Calculated properties

YRu4As2P10 (P1)
functional: DFT-PBEsol
N(E) within ~0.4 eV of E_F: 0.206 states/eV per atom
energy of mixing ΔE_mix (reference states: YRu4P12 and YRu4As12, both in space group Im-3): 14.22 meV atom⁻¹

TiZn3 (P63/mmc), (0001) surface, 8.5 Å film
functional: DFT (LDA)
N(E) within ~0.2 eV of E_F: 0.910 states/eV per atom

Ta2Nb9 (C2/m, monoclinic), neutral Nb vacancy (VNb) (site 3 of 5), 33-atom cell
functional: DFT-HSE06
N(E) within ~0.4 eV of E_F: 1.127 states/eV per atom

Ru2Rh3Pt2 (C2/m, monoclinic)
functional: vdW-DF-cx
N(E) within ~0.4 eV of E_F: 1.236 states/eV per atom

MgCd5STe5 (P3m1, trigonal), neutral Cd-on-Te antisite (CdTe) (site 1 of 5), 36-atom cell
functional: B1WC
theoretical largest eigenvalue gap in the neighborhood of the Fermi level: 0.807 eV
theoretical HOMO-LUMO gap: 0.000 eV
maximum local spin moment: 0.160 μB

KLi2As (Pmmn), (010) surface, 9.9 Å film
functional: DFT-r2SCAN
E_surf: 0.4 J m⁻²

Fe2Co3Pd2 (C2/m, monoclinic)
functional: DFT-r2SCAN
magnetic moment per atom: 1.7 Bohr magnetons per atom

In2Se, (001) film, about 9 Å thick
functional: WC
N(E) within ~0.2 eV of E_F: 0.367 states/eV per atom

Y2RuCo (Fm-3m, cubic)
functional: DFT-PBEsol
theoretical VBM–CBM gap: 0.0 eV

Sr4Sb2N (I4/mmm, tetragonal), (1 0 0)-oriented surface, 5.0 Å film
functional: DFT-HSE06
theoretical VBM–CBM gap: 0.0 eV

Mg2La3Au3Sn (Amm2, orthorhombic), Ag replacing Mg (AgMg), 1 in 8
functional: DFT-PBEsol
N(E) within ~0.4 eV of E_F: 0.656 states/eV per atom

In2Al2BAs5 (R3m, rhombohedral), Pb replacing In (PbIn) (site 2 of 2), 1 in 8
functional: DFT-r2SCAN
a: 4.034 angstrom
unit-cell parameter c: 50.13 angstrom
average distance from the dopant site to its 4 nearest neighbors: 2.713 angstrom
per-atom volume change ΔV/V_0: 1.009 %

BaAg2Al2 (P4/nmm, tetragonal), (1 0 0)-oriented surface, 6.9 Å film
functional: DFT-r2SCAN
theoretical VBM–CBM gap: 0.0 eV

Hf3TiIn (Cmcm), (001) surface, 8.7 Å film
functional: DFT-HSE06
remark: doubtful: it includes the strain energy of another functional's geometry
E_surf: 1.7 J m⁻²

Hf2AlSi2 (Immm, orthorhombic), neutral Si vacancy (VSi), 30-atom cell, from the pure elements
functional: r2SCAN+SOC
remark: doubtful: it includes the strain energy of another functional's geometry
ΔE_f: 1.4 eV

TlSnBr3 (R3c, rhombohedral), Cd replacing Tl (CdTl), 1 in 6
functional: AM05
theoretical largest eigenvalue gap in the neighborhood of the Fermi level: 1.264 eV
theoretical HOMO-LUMO gap: 0.000 eV

FeGe2 (iron digermanide), (100) slab, about 9 Å thick, with Sn for the outermost Ge
functional: DFT-HSE06
theoretical VBM–CBM gap: 0.0 eV

YbBr2 (ytterbium(II) bromide) (Pnnm, orthorhombic), (0 1 0)-oriented surface, 10.1 Å film
functional: DFT-HSE06
remark: 4f levels left out
theoretical lowest direct band-gap energy E_dir: 5.602 eV

CaPd4Au8 (C2/m, monoclinic), neutral Ca-on-Pd antisite (CaPd), 26-atom cell
functional: DFT-r2SCAN
average nearest-neighbor outward relaxation at the defect site: 0.107 angstrom
maximum host-atom displacement Δr_max: 0.310 angstrom

ZrTaC2 (P3m1, trigonal), neutral Zr-on-Ta antisite (ZrTa) (site 1 of 3), 36-atom cell, from the pure elements
functional: DFT-r2SCAN
ΔE_f: -0.7 eV

Cu2MoSe4 (I-42m), sheet, 1 layer
functional: optPBE-vdW
ionization energy: 5.4 eV

Ti4CoBi2 (I4/mcm, tetragonal)
functional: HSEsol
theoretical VBM–CBM gap: 0.0 eV

Y3ScAl4 (P4/mmm, tetragonal), (1 1 0)-oriented surface, 7.4 Å film
functional: DFT-PBEsol
E_surf: 1.3 J m⁻²

Cd3ZnS3Se (Cm), (010) surface, 8.1 Å film
functional: r2SCAN+D3(BJ)
remark: doubtful: it includes the strain energy of another functional's geometry
E_surf: 0.5 J m⁻²